Formula  System  Functional  d_F–C (2 nearest C) [Å]  Fluorine–carbon separation for the 3rd to 4th closest neighbouring carbon atoms [Å]
diamond (C)  interstitial fluorine atom (Fᵢ), q = +1  DFT-r2SCAN  1.34  1.91